DFT results

amorphous In-Ga-O with In:Ga = 1:1, O atom (bonded to 1 In and 2 Ga; 3.67 Å from the defect) at an O vacancy with one H 2.6 Å away (charge -1; as H on metal; the missing O was bonded to 2 In and 1 Ga; the metals nearest to the vacant site are Ga at 1.6 Å, In at 1.9 Å, In at 2.0 Å, Ga at 3.6 Å and In at 3.7 Å) by r²SCAN (remark: not checked against measurements; a learned potential made the glass; metals trap two of the electrons, and in HSE06 such forms are almost never as stable as charge +1; without the cell's charged background, about 0.2 eV higher per unit of positive charge; with the core hole its sign may differ) → ΔE_B(O 1s, initial state) with respect to the pristine-film O average -0.04 eV, initial-state O 1s core-level shift (CLS) from the same atom's binding energy in the pristine structure -0.06 eV
amorphous In-Ga-O with In:Ga = 1:5, O atom (neighbours Ga at 1.88 Å (which has 4 O), Ga at 1.90 Å (5 O), Ga at 1.91 Å (5 O)), sample 8, generated by quenching, no defect introduced by r²SCAN (remark: not checked against measurements; a learned potential made the glass) → ΔE_B(O 1s, initial state) with respect to the pristine-film O average 0.52 eV
a-In–Ga–Zn–O with cation ratio In:Ga:Zn = 3:2:1, O atom (bonded to 2 In and 2 Zn; 3.93 Å from the defect) at an O vacancy holding two H (charge 0; as two H on metals; the missing O was bonded to 2 In, 1 Ga and 1 Zn; nearest metals Zn at 1.7 Å, Ga at 2.0 Å, In at 2.8 Å, In at 2.8 Å and In at 3.2 Å) by r²SCAN (remark: not checked against measurements; a learned potential made the glass; includes a lasting rearrangement of the glass; with the core hole its sign may differ) → ΔE_B(O 1s, initial state) with respect to the pristine-film O average 0.00 eV, initial-state O 1s core-level shift (CLS) from the same atom's binding energy in the pristine structure 0.00 eV
amorphous In-Ga-O with In:Ga = 3:1, O atom (bonded to 2 In and 1 Ga; 3.52 Å from the defect) at interstitial H (charge -1; as H on metal; nearest metals Ga at 1.6 Å, In at 2.4 Å, In at 3.1 Å, In at 3.3 Å and Ga at 3.6 Å) by r²SCAN (remark: not checked against measurements; a learned potential made the glass; usually not the lowest form at this charge; includes a lasting rearrangement of the glass; without the cell's charged background, about 0.2 eV higher per unit of positive charge; with the core hole its sign may differ) → ΔE_B(O 1s, initial state) with respect to the pristine-film O average -0.09 eV, initial-state O 1s core-level shift (CLS) from the same atom's binding energy in the pristine structure -0.04 eV
amorphous In-Ga-O with In:Ga = 1:2, O atom (neighbours Ga at 1.88 Å (which has 4 O), Ga at 1.90 Å (4 O), Ga at 1.91 Å (4 O); 2.08 Å from the defect) at an O vacancy (charge +2; the missing O was bonded to 3 Ga; nearest metals Ga at 2.0 Å, Ga at 2.1 Å, Ga at 2.2 Å, In at 3.2 Å and Ga at 3.7 Å) by r²SCAN (remark: not checked against measurements; a learned potential made the glass; includes a lasting rearrangement of the glass; without the cell's charged background, about 0.2 eV higher per unit of positive charge; with the core hole its sign may differ) → ΔE_B(O 1s, initial state) with respect to the pristine-film O average 1.13 eV, initial-state O 1s core-level shift (CLS) from the same atom's binding energy in the pristine structure 1.37 eV
a-In–Ga–Zn–O with cation ratio In:Ga:Zn = 4:1:1, O atom (bonded to 4 In; 3.88 Å from the defect) at an O vacancy with one H 2.6 Å away (charge -1; as H on metal; the missing O was bonded to 3 In and 1 Zn; the metals nearest to the vacant site are Ga at 1.7 Å, In at 1.7 Å, In at 2.5 Å, In at 2.9 Å and Zn at 3.2 Å) by r²SCAN (remark: not checked against measurements; a learned potential made the glass; metals trap two of the electrons, and in HSE06 such forms are almost never as stable as charge +1; without the cell's charged background, about 0.2 eV higher per unit of positive charge; with the core hole its sign may differ) → ΔE_B(O 1s, initial state) with respect to the pristine-film O average -0.15 eV, initial-state O 1s core-level shift (CLS) from the same atom's binding energy in the pristine structure -0.18 eV
amorphous Ga-Zn oxide (Ga:Zn = 1:5), O atom (bonded to 4 Zn; 3.81 Å from the defect) at an O vacancy (charge +2; the missing O was bonded to 1 Ga and 2 Zn; nearest metals Zn at 1.8 Å, Zn at 1.8 Å, Ga at 2.9 Å, Zn at 3.1 Å and Zn at 3.5 Å) by r²SCAN (remark: not checked against measurements; a learned potential made the glass; without the cell's charged background, about 0.2 eV higher per unit of positive charge; with the core hole its sign may differ) → ΔE_B(O 1s, initial state) with respect to the pristine-film O average 0.34 eV, initial-state O 1s core-level shift (CLS) from the same atom's binding energy in the pristine structure 0.00 eV
amorphous In-Zn oxide (In:Zn = 2:1), O atom (bonded to 1 In and 2 Zn; to 1 In and 3 Zn without the defect; 2.99 Å from the defect) at two interstitial H from a split H2 (charge 0; as one H on metal and a hydroxyl; the metals nearest to either H are Zn at 1.6 Å, Zn at 1.7 Å, In at 2.6 Å, Zn at 2.6 Å and In at 2.6 Å) by r²SCAN (remark: not checked against measurements; a learned potential made the glass; with the core hole its sign may differ) → ΔE_B(O 1s, initial state) with respect to the pristine-film O average -0.27 eV, initial-state O 1s core-level shift (CLS) from the same atom's binding energy in the pristine structure -0.44 eV
amorphous In-Zn-O with In:Zn = 1:5, O atom (bonded to 1 In and 3 Zn; 2.90 Å from the defect) at an O vacancy (charge 0; the missing O was bonded to 2 In and 2 Zn; nearest metals In at 1.5 Å, Zn at 2.0 Å, In at 2.5 Å, Zn at 2.5 Å and Zn at 3.3 Å) by r²SCAN (remark: not checked against measurements; a learned potential made the glass; includes a lasting rearrangement of the glass; with the core hole its sign may differ) → ΔE_B(O 1s, initial state) with respect to the pristine-film O average 0.03 eV, initial-state O 1s core-level shift (CLS) from the same atom's binding energy in the pristine structure 0.10 eV
a-Ga2O3, O atom (neighbours Ga at 1.88 Å (which has 4 O), Ga at 1.93 Å (4 O), Ga at 1.94 Å (5 O); 2.36 Å from the defect) at an O vacancy (charge 0; the missing O was bonded to 3 Ga; nearest metals Ga at 1.5 Å, Ga at 1.6 Å, Ga at 2.1 Å, Ga at 3.2 Å and Ga at 3.4 Å) by r²SCAN (remark: not checked against measurements; a learned potential made the glass; with the core hole its sign may differ) → ΔE_B(O 1s, initial state) with respect to the pristine-film O average 0.44 eV, initial-state O 1s core-level shift (CLS) from the same atom's binding energy in the pristine structure 0.78 eV
a-In–Ga–Zn–O with cation ratio In:Ga:Zn = 2:3:1, O atom (bonded to 3 In and 1 Zn; 2.74 Å from the defect) at an O vacancy (charge 0; the missing O was bonded to 2 In, 1 Ga and 1 Zn; nearest metals Zn at 1.6 Å, Ga at 1.7 Å, In at 2.4 Å, In at 2.6 Å and In at 3.5 Å) by r²SCAN (remark: not checked against measurements; a learned potential made the glass; with the core hole its sign may differ) → ΔE_B(O 1s, initial state) with respect to the pristine-film O average 0.34 eV, initial-state O 1s core-level shift (CLS) from the same atom's binding energy in the pristine structure 0.24 eV
a-In–Ga–Zn–O with cation ratio In:Ga:Zn = 1:1:2, O atom (neighbours Ga at 1.93 Å (which has 4 O), Zn at 1.99 Å (3 O), Zn at 2.01 Å (4 O), Zn at 2.03 Å (4 O); 2.59 Å from the defect) at an O vacancy holding one H (charge -1; as H on metal; the missing O was bonded to 2 In and 2 Zn; nearest metals Zn at 1.9 Å, In at 2.1 Å, Zn at 2.7 Å, In at 3.0 Å and Ga at 3.2 Å) by r²SCAN (remark: not checked against measurements; a learned potential made the glass; metals trap two of the electrons, and in HSE06 such forms are almost never as stable as charge +1; without the cell's charged background, about 0.2 eV higher per unit of positive charge; with the core hole its sign may differ) → ΔE_B(O 1s, initial state) with respect to the pristine-film O average 0.88 eV, initial-state O 1s core-level shift (CLS) from the same atom's binding energy in the pristine structure 0.42 eV
amorphous In-Ga-Zn oxide (In:Ga:Zn = 1:2:1), O atom (bonded to 2 In and 1 Ga; 2.93 Å from the defect) at interstitial H (charge -1; as H on metal; nearest metals Ga at 1.5 Å, Ga at 2.6 Å, Ga at 2.8 Å, Ga at 3.4 Å and Zn at 3.4 Å) by r²SCAN (remark: not checked against measurements; a learned potential made the glass; usually not the lowest form at this charge; includes a lasting rearrangement of the glass; without the cell's charged background, about 0.2 eV higher per unit of positive charge; with the core hole its sign may differ) → ΔE_B(O 1s, initial state) with respect to the pristine-film O average -0.32 eV, initial-state O 1s core-level shift (CLS) from the same atom's binding energy in the pristine structure -0.10 eV
amorphous Ga-Zn-O with Ga:Zn = 5:1, O atom (bonded to 3 Ga; 1.89 Å from the defect) at interstitial H (charge -1; as a hydroxyl; nearest metals Ga at 2.2 Å, Zn at 2.5 Å, Ga at 2.5 Å, Ga at 2.7 Å and Ga at 3.1 Å) by r²SCAN (remark: not checked against measurements; a learned potential made the glass; metals trap two of the electrons; includes a lasting rearrangement of the glass; without the cell's charged background, about 0.2 eV higher per unit of positive charge; with the core hole its sign may differ) → ΔE_B(O 1s, initial state) with respect to the pristine-film O average -0.54 eV, initial-state O 1s core-level shift (CLS) from the same atom's binding energy in the pristine structure -0.95 eV
amorphous Ga-Zn-O with Ga:Zn = 1:1, O atom (bonded to 2 Ga and 1 Zn; 2.04 Å from the defect) at an O vacancy (charge +2; the missing O was bonded to 2 Ga and 2 Zn; nearest metals Ga at 1.9 Å, Zn at 2.2 Å, Zn at 2.3 Å, Ga at 3.3 Å and Zn at 3.6 Å) by r²SCAN (remark: not checked against measurements; a learned potential made the glass; includes a lasting rearrangement of the glass; without the cell's charged background, about 0.2 eV higher per unit of positive charge; with the core hole its sign may differ) → ΔE_B(O 1s, initial state) with respect to the pristine-film O average 0.49 eV, initial-state O 1s core-level shift (CLS) from the same atom's binding energy in the pristine structure 0.68 eV
amorphous InGaZnO4, O atom (bonded to 1 In and 2 Ga; 2.81 Å from the defect) at an O vacancy with one H 2.6 Å away (charge -1; as H on metal; the missing O was bonded to 1 In, 1 Ga and 1 Zn; the metals nearest to the vacant site are In at 1.5 Å, Ga at 1.6 Å, Ga at 2.6 Å, Ga at 3.5 Å and Ga at 3.6 Å) by r²SCAN (remark: not checked against measurements; a learned potential made the glass; the structure isn't a minimum in HSE06; metals trap two of the electrons, and in HSE06 such forms are almost never as stable as charge +1; without the cell's charged background, about 0.2 eV higher per unit of positive charge; with the core hole its sign may differ) → ΔE_B(O 1s, initial state) with respect to the pristine-film O average -0.18 eV, initial-state O 1s core-level shift (CLS) from the same atom's binding energy in the pristine structure -0.07 eV